{"formula": "Cl-terminated α-cristobalite SiO2(101) (4.9 Cl/nm²)", "case": "aniline adsorbed, 1.63 nm² cell", "xc": "transition-state theory on r2SCAN+rVV10", "remark": "not checked against measurements", "base-10 logarithm of the rate constant for desorption of the intact molecule in s⁻¹ at 150 °C": 12.6}
{"formula": "bare Cu(111)", "case": "(cyclopentadienyl)tris(dimethylamido)hafnium adsorbed on a full inhibitor layer of benzotriazole (bound by benzotriazole → C6H4N3* + ½ H2; 4.7 per nm²), 1.48 nm² cell", "xc": "transition-state theory on optB88-vdW//r2SCAN+rVV10", "remark": "not checked against measurements; with estimated vibrations", "base-10 logarithm of the rate constant for desorption of the intact molecule in s⁻¹ at 150 °C": 10.6, "base-10 logarithm of the rate constant for desorption of the intact molecule in s⁻¹ at 250 °C": 12.2}
{"formula": "clean Ru(0001) surface", "case": "bis(2,4-dimethylpentadienyl)ruthenium adsorbed on a full inhibitor layer of butanethiol (bound by BuSH → C4H9S* + ½ H2; 5.7 per nm²), less one molecule per cell,, 1.57 nm² cell", "xc": "transition-state theory on r2SCAN+rVV10", "remark": "not checked against measurements; with estimated vibrations", "base-10 logarithm of the rate constant for desorption of the intact molecule in s⁻¹ at 150 °C": 12.2}
{"formula": "bare TiN(100)", "case": "bis(cyclopentadienyl)ruthenium adsorbed on a full inhibitor layer of acetic acid (bound by AcOH → C2H3O2* + ½ H2; 5.6 per nm²), 1.78 nm² cell", "xc": "transition-state theory on rev-vdW-DF2//r2SCAN+rVV10", "remark": "not checked against measurements; with estimated vibrations", "base-10 logarithm of the rate constant for desorption of the intact molecule in s⁻¹ at 150 °C": 12.8}
{"formula": "bare W(110)", "case": "tetrakis(dimethylamido)hafnium adsorbed on a full inhibitor layer of hexamethyldisilazane (bound by SiMe3(NHSiMe3) → Si2C6H18N* + ½ H2; 2.0 per nm²), 1.48 nm² cell", "xc": "transition-state theory on r2SCAN+rVV10", "remark": "not checked against measurements; with estimated vibrations", "base-10 logarithm of the rate constant for desorption of the intact molecule in s⁻¹ at 150 °C": 12.5}
{"formula": "Si(100)-(2×1), with one H on each dimer atom", "case": "SiCl4 adsorbed, 1.18 nm² cell", "xc": "transition-state theory on HSE06-D3(BJ)//r2SCAN+rVV10", "remark": "not checked against measurements", "base-10 logarithm of the rate constant for desorption of the intact molecule in s⁻¹ at 150 °C": 11.5, "base-10 logarithm of the rate constant for desorption of the intact molecule in s⁻¹ at 250 °C": 12.3, "base-10 logarithm of the rate constant for desorption of the intact molecule in s⁻¹ at 350 °C": 12.8, "base-10 logarithm of the rate constant for desorption of the intact molecule in s⁻¹ at 450 °C": 13.2}
{"formula": "amorphous HfO2 with 6.7 OH per nm²", "case": "full inhibitor layer of pyridine (bound by pyridine → pyridine*), 1.19 nm² cell, 1.7 molecules per nm²", "xc": "transition-state theory on ωB97M-V//r2SCAN+rVV10", "remark": "r2SCAN+rVV10 missed its lab check on layers' densities and losses; one more molecule would fit; one patch of a glass that a learned potential made; this layer may not form", "base-10 logarithm of the rate constant for desorption of the intact molecule in s⁻¹ at 150 °C": 7.5, "base-10 logarithm of the rate constant for desorption of the intact molecule in s⁻¹ at 250 °C": 9.4, "base-10 logarithm of the rate constant for desorption of the intact molecule in s⁻¹ at 350 °C": 10.6, "base-10 logarithm of the rate constant for desorption of the intact molecule in s⁻¹ at 450 °C": 11.4}
{"formula": "bare Mo(110)", "case": "Mo(CO)6 adsorbed on a full inhibitor layer of isopropanol (bound by iPrOH → C3H7O* + ½ H2; 3.9 per nm²), less one molecule per cell,, 1.54 nm² cell", "xc": "transition-state theory on r2SCAN+rVV10", "remark": "not checked against measurements; with estimated vibrations", "base-10 logarithm of the rate constant for desorption of the intact molecule in s⁻¹ at 150 °C": 12.9}